Simulation summary

Compound & Symmetry & Case & Method & Remark & Result \\
\hline
Al$_2$O$_3$/GaN(0001) stack & - & O atom (bonded to 3 Al at 1.72 to 1.85 Å; 4.4 Å from the defect's centre; 5.1 Å into the amorphous Al2O3 from the interface at the Ga face (0001) of GaN) at an O vacancy (charge +2; 3.6 Å into the amorphous Al2O3 from the interface at the Ga face (0001) of GaN) in a stack & r2SCAN ΔSCF on HSE06 geometries & atoms' shifts narrowly missed their lab check; one small model of the interface; the glass has partly ordered; includes a wider rearrangement of the stack & core-level O 1s binding-energy shift (relative to the same atom without the defect) 0.91 eV \\
amorphous InGaZnO$_4$ (a-InGaZnO$_4$) & - & O atom (of a hydroxyl; neighbours Zn at 1.93 Å (which has 4 O), In at 2.13 Å (6 O), Zn at 2.17 Å (5 O); H at 0.979 Å; 0.98 Å from the defect) at interstitial H (charge +1; as a hydroxyl; nearest metals Zn at 2.2 Å, Zn at 2.4 Å, In at 2.5 Å, Ga at 2.7 Å and Ga at 2.8 Å) & HSE06 ΔSCF on r2SCAN geometries & a learned potential made the glass; without the cell's charged background, about 0.2 eV higher per unit of positive charge & core-level O 1s binding-energy shift (relative to its element's mean in the defect-free film) 1.58 eV \\
monoclinic ZrO2 & P21/c & Al on Zr's site next to a vacancy of O, charge +1, on the O site with 3 Zr at 2.05 to 2.16 Å, atom: O with 1 Al at 1.92 Å and 2 Zr at 2.05 to 2.09 Å, 1.9 Å from the defect & r2SCAN ΔSCF & such values missed their lab check & core-level O 1s binding-energy shift (relative to the same site in the perfect crystal) 0.35 eV; core-level O 1s binding-energy shift (relative to the mean over O's sites in the perfect crystal) 0.12 eV; initial-state part of the O 1s shift (relative to the same site in the perfect crystal) 0.19 eV; final-state (screening) part of the O 1s shift (relative to the same site in the perfect crystal) 0.16 eV \\
alpha-quartz SiO2 & P3221 & vacancy of O, charge 0, atom: O with 2 Si at 1.61 Å, 3.5 Å from the defect & HSE06 ΔSCF on r2SCAN geometries & such values missed their lab check & core-level O 1s binding-energy shift (relative to the perfect crystal) -0.09 eV \\
Ru(0001)-p(2×2)-O (θ = 1/4, hcp sites) & - & O atom (bonded to C, and to Ru of the surface; accepting an H bond from O) of intact adsorbed acetylacetone (enol), coverage 0.99 per nm² & r2SCAN ΔSCF on r2SCAN+rVV10 geometries & not checked against measurements & core-level O 1s binding-energy shift (relative to O bonded to C in gaseous Hacac, after adding the adsorbate-free surface's work function) -0.49 eV; initial-state part of the O 1s shift (relative to O bonded to C in gaseous Hacac, after adding the adsorbate-free surface's work function) 2.18 eV; final-state (screening) part of the O 1s shift (relative to O bonded to C in gaseous Hacac, after adding the adsorbate-free surface's work function) -2.67 eV \\
ZnO & - & Sn–Ga defect pair (Sn$_{Zn}$–Ga$_{Zn}$), charge +1, atom: O with 1 Ga at 1.84 Å and 2 Zn at 2.00 Å, 1.8 Å from the defect & PBEsol ΔSCF on r2SCAN geometries & such values missed their lab check & core-level O 1s binding-energy shift (relative to the perfect crystal) 0.27 eV \\
amorphous In-Zn mixed oxide with a molar In-to-Zn ratio of 1:1 & - & O atom (neighbours Zn at 2.01 Å (which has 4 O), In at 2.12 Å (5 O), In at 2.24 Å (5 O)), defect-free, quenched sample 1 & r2SCAN ΔSCF & not checked against measurements; a learned potential made the glass & core-level O 1s binding-energy shift (relative to its element's mean in the defect-free film) -0.09 eV \\
amorphous In-Ga-Zn-O (In:Ga:Zn = 1:4:1) & - & O atom (of a hydroxyl; neighbours Ga at 1.87 Å (which has 4 O), Ga at 2.11 Å (6 O), Ga at 2.22 Å (5 O); H at 1.008 Å; 1.01 Å from the defect) at an O vacancy holding two H (charge +2; as one H on metal and a hydroxyl; the missing O was bonded to 1 In and 2 Ga; nearest metals Ga at 1.6 Å, Ga at 2.0 Å, In at 2.6 Å, Ga at 3.2 Å and Ga at 3.3 Å) & LAK ΔSCF on r2SCAN geometries & a learned potential made the glass; without the cell's charged background, about 0.2 eV higher per unit of positive charge & core-level O 1s binding-energy shift (relative to its element's mean in the defect-free film) 1.34 eV \\
a-HfO$_2$ on a-InGa$_3$Zn$_2$O$_8$ & - & O atom (bonded to 1 Ga at 1.89 Å, 1 Zn at 1.99 Å and 1 Hf at 2.10 Å; 0.7 Å into the amorphous InGa3Zn2O8 from the interface) in a stack & HSE06 ΔSCF & atoms' shifts narrowly missed their lab check; one small model of the interface & core-level O 1s binding-energy shift (relative to the mean line inside the amorphous InGa3Zn2O8) -0.52 eV \\
amorphous In-Ga-Zn-O (In:Ga:Zn = 2:1:1) & - & O atom (of a hydroxyl; neighbours Ga at 1.87 Å (which has 4 O), Ga at 1.92 Å (5 O); H at 1.004 Å; 1.0 Å from the defect) at an O vacancy holding two H (charge +2; as one H on metal and a hydroxyl; the missing O was bonded to 2 Ga and 1 Zn; nearest metals Ga at 1.8 Å, Ga at 1.9 Å, Zn at 2.1 Å, Ga at 2.5 Å and Ga at 3.7 Å) & LAK ΔSCF on r2SCAN geometries & a learned potential made the glass; without the cell's charged background, about 0.2 eV higher per unit of positive charge & core-level O 1s binding-energy shift (relative to its element's mean in the defect-free film) 2.07 eV \\
monoclinic HfO2(010) between TiN(001) electrodes with 3.7 more O per nm² & - & O atom (bonded to 1 Ti at 1.95 Å and 2 Hf at 2.12 to 2.21 Å; 3.1 Å from the defect's centre; 2.1 Å into the monoclinic HfO2(010) from the electrode's outer plane) at C on N's site (in the electrode's outer plane) in a stack & PBEsol ΔSCF on r2SCAN geometries & atoms' shifts narrowly missed their lab check; one small model of the interface & core-level O 1s binding-energy shift (relative to the same atom without the defect) -0.02 eV; initial-state part of the O 1s shift (relative to the same atom without the defect) -0.06 eV; final-state (screening) part of the O 1s shift (relative to the same atom without the defect) 0.04 eV \\
monoclinic HfO$_2$ & - & Au-on-Hf substitution, charge -1, atom: O with 3 Hf at 2.04 to 2.16 Å, 3.0 Å from the defect & HSE06 ΔSCF on r2SCAN geometries & such values missed their lab check & core-level O 1s binding-energy shift (relative to the same site in the perfect crystal) -1.06 eV; core-level O 1s binding-energy shift (relative to the mean over O's sites in the perfect crystal) -0.80 eV \\
a-HfO$_2$ on a-InGaZnO$_4$ & - & O atom (bonded to 3 Ga at 1.87 to 1.92 Å; 3.0 Å from the defect's centre; 4.6 Å into the amorphous InGaZnO4 from the interface) at an O vacancy (charge +2; 6.5 Å into the amorphous InGaZnO4 from the interface) in a stack & HSE06 ΔSCF & atoms' shifts narrowly missed their lab check; one small model of the interface & core-level O 1s binding-energy shift (relative to the same atom without the defect) 0.26 eV \\
bare Ir(111) slab & - & O atom (in MoO2; bonded to Mo) of the adsorbed product of the step MoO2Cl* → MoO2* + Cl* (earlier: MoO2Cl2 dissociates at its bond to Cl), coverage 0.98 per nm² & PBEsol ΔSCF on r2SCAN+rVV10 geometries & not checked against measurements; the product may have lower forms & core-level O 1s binding-energy shift (relative to O bonded to Mo in gaseous MoO2Cl2, after adding the adsorbate-free surface's work function) -3.59 eV \\
hydroxylated α-Al2O3(0001), with 15.3 bridging OH per nm² & - & O atom (in a molecule with no bond to the surface; bonded to C; accepting 3 H bonds from O) of intact adsorbed hexafluoroacetylacetone (enol), coverage 0.73 per nm² & r2SCAN ΔSCF on r2SCAN+rVV10 geometries & not checked against measurements; at best metastable, as a reacted form is lower; less sure, as electrons probably drifted into a level that the hole pulls down; a charge-transfer final state, so the main line may lie higher & core-level O 1s binding-energy shift (relative to O bonded to C in gaseous Hhfac) -1.51 eV; final-state (screening) part of the O 1s shift (relative to O bonded to C in gaseous Hhfac) -1.31 eV \\
amorphous In-Ga-Zn-O (In:Ga:Zn = 3:1:2) & - & O atom (of those within 4 Å) whose 1s level changes most at an O vacancy holding one H (charge +1) & HSE06 ΔSCF on r2SCAN geometries & not checked against measurements; a learned potential made the glass; without the cell's charged background, about 0.2 eV higher per unit of positive charge; some sites aren't minima in HSE06; some sites include a lasting rearrangement of the glass & core-level O 1s binding-energy shift (relative to its element's mean in the defect-free film, mean over 19 sites) -0.03 eV; core-level O 1s binding-energy shift (relative to its element's mean in the defect-free film, lowest of 19 sites) -0.87 eV; core-level O 1s binding-energy shift (relative to its element's mean in the defect-free film, highest of 19 sites) 0.75 eV \\